First-principles data

At the optB86b-vdW level, Cs3RbAuBr3 (Amm2) (remark: doubtful: it includes the strain energy of another functional's geometry) shows a ΔE_f of -1.6 eV per atom.
According to r2SCAN meta-GGA, Cu2SiSeS3 (P1) has a ΔE_f of -0.4 eV per atom.
At the HSE06 hybrid DFT level, WCu5 (R32) shows a ΔE_f of 0.4 eV per atom.
At the r2SCAN meta-GGA level, HfHgTe2 (R-3m) shows a ΔE_f of -0.7 eV per atom.